With RPBE on rescaled PBEsol geometries, we obtain for the crystal surface cut parallel to the (7 7 -2) plane of tungsten (W) in Im-3m, #229 (non-reconstructed, misoriented from the (110) plane) (remark: not checked against measurements) a WF of 4.38 eV.